cesium technetium chloride (Cs₂TcCl₆) [Fm3̄m]; r2SCAN; net magnetic moment μ 0.0 Bohr magnetons per atom
magnesium manganese oxide (Mg₁₁Mn₂O₁₃) [Immm]; r2SCAN+U; density 3.90 g/cc; energy relative to the most stable decomposition products 13 meV atom⁻¹
Fe7Ir [Im-3m], (211) surface; r2SCAN; γ_surf 2.6 J/m²
BaAu₂SiSe₄ [I222]; r2SCAN; atomic volume 28 Å³ per atom